DFT results

Calculations on a neutral germanium-on-copper antisite defect (Ge_Cu) (4-fold site) in lanthanum copper gallium germanide La2Cu3Ga4Ge (P-4m2) (periodic cell with 40 atoms) with DFT (PBEsol) yield a density of states within about 0.4 eV of the Fermi energy of 0.375 states/eV per atom. Calculations on intermetallic HfRhNiSn (F-43m) with DFT (PBEsol) yield a density of states within about 0.4 eV of the Fermi energy of 0.673 states/eV per atom. With r2SCAN+D3(BJ), we obtain for a neutral interstitial oxygen atom (O_i) in copper aluminum germanide Cu9Al2Ge (P4/mmm) (periodic cell with 48 atoms) a density of states within about 0.4 eV of the Fermi energy of 0.272 states/eV per atom. With DFT-LDA, we obtain for Zn substituting for Au in L12 AuCu3 (Pm-3m) (1 in 8) a density of states within about 0.4 eV of the Fermi energy of 0.297 states/eV per atom. With vdW-DF2, we obtain for nickel incorporated on the rhodium sublattice (Ni_Rh) in intermetallic RhIrAl4 (P4/mmm) (1 out of 4) a density of states within about 0.4 eV of the Fermi energy of 0.344 states/eV per atom. Calculations on lutetium incorporated on the lanthanum sublattice (Lu_La) in lanthanum iron aluminum carbide La2Fe2Al2C (C2/m) (1 out of 8) with r2SCAN+rVV10+SOC yield a density of states within about 0.4 eV of the Fermi energy of 0.687 states/eV per atom. With r2SCAN meta-GGA, we obtain for a neutral Zn-on-Y antisite in YZnGa2 (P4/mmm) (32-atom cell) a density of states within about 0.4 eV of the Fermi energy of 0.368 states/eV per atom. Calculations on carbon incorporated on the boron sublattice (C_B) (9-fold site) in zirconium niobium boride ZrNbB2 (C2) (1 out of 14) with r2SCAN+SOC yield a density of states within about 0.4 eV of the Fermi energy of 0.331 states/eV per atom. With mTASK, we obtain for intermetallic Pt3Ni5 (R3m) a density of states within about 0.4 eV of the Fermi energy of 0.905 states/eV per atom, a spin polarisation near the Fermi level of -66.27 % and a maximum local spin moment of 1.121 μ_B. With optB88-vdW, we obtain for Y2Ir6B (Fm-3m) a density of states within about 0.4 eV of the Fermi energy of 0.506 states/eV per atom. Calculations on Pb substituting for Mo (8-fold site) in Mo5Ge3C (P63/mcm) (1 in 20) with DFT (PBEsol) yield a density of states within about 0.4 eV of the Fermi energy of 0.716 states/eV per atom. Calculations on tungsten incorporated on the zirconium sublattice (W_Zr) in zirconium silver selenide Zr2AgSe4 (I41/amd) (1 out of 8) with GFN1-xTB (tight binding) (remark: doubtful: the average over energy may be far from the value at the Fermi level itself, and can even change the other way) yield a density of states within about 0.4 eV of the Fermi energy of 1.235 states/eV per atom. With HSE06 hybrid DFT, we obtain for arsenic incorporated on the silicon sublattice (As_Si) in cobalt silicide Co3Si (P63/mmc) (1 out of 6) a density of states within about 0.4 eV of the Fermi energy of 0.521 states/eV per atom. Calculations on intermetallic TaCo2Al5 (P2/m) with OFR2 yield a density of states within about 0.4 eV of the Fermi energy of 0.588 states/eV per atom. With DFT-LDA, we obtain for intermetallic Fe3Co2Pt3Ni4 (Pm) a density of states within about 0.4 eV of the Fermi energy of 0.932 states/eV per atom, a spin polarisation near the Fermi level of -42.44 % and a maximum local spin moment of 2.880 μ_B. With v2-sregTM, we obtain for a neutral vacancy on the titanium sublattice (V_Ti) in titanium tantalum niobium nitride TiTaNb2N4 (P4mm) (periodic cell with 32 atoms) a density of states within about 0.4 eV of the Fermi energy of 0.384 states/eV per atom. With BEEF-vdW, we obtain for intermetallic Y4Zn3Sn (R-3m) a density of states within about 0.4 eV of the Fermi energy of 0.706 states/eV per atom. With DFT-LDA, we obtain for L12 Ir3Nb a density of states within about 0.4 eV of the Fermi energy of 0.420 states/eV per atom. With optB88-vdW, we obtain for a neutral vacancy on the carbon sublattice (V_C) (next to 6 Nb) in tantalum niobium carbide TaNbC2 (R-3m) (periodic cell with 32 atoms) a density of states within about 0.4 eV of the Fermi energy of 0.355 states/eV per atom. Calculations on a neutral Ti-on-Bi antisite in TiBiSe2 (P-6m2) (36-atom cell) with GAM yield a density of states within about 0.4 eV of the Fermi energy of 0.429 states/eV per atom, a spin polarisation near the Fermi level of 43.79 % and a maximum local spin moment of 1.285 μ_B. With r2SCAN+SOC, we obtain for a neutral selenium-on-tin antisite defect (Se_Sn) (site 1 of 3) in Se5Sn5Te (P-1) (periodic cell with 33 atoms) a density of states within about 0.4 eV of the Fermi energy of 0.375 states/eV per atom. Calculations on sulfur incorporated on the iodine sublattice (S_I) in sodium technetium iodide Na2TcI6 (R-3) (1 out of 24) with rVV10 yield a density of states within about 0.4 eV of the Fermi energy of 0.762 states/eV per atom. With GAM, we obtain for tellurium incorporated on the selenium sublattice (Te_Se) in AsP2SeY4 (P2/m) (1 out of 4) a density of states within about 0.4 eV of the Fermi energy of 0.238 states/eV per atom. With TPSS, we obtain for a neutral Ru vacancy in RuIn2 (P4/mmm) (24-atom cell) a density of states within about 0.4 eV of the Fermi energy of 0.498 states/eV per atom.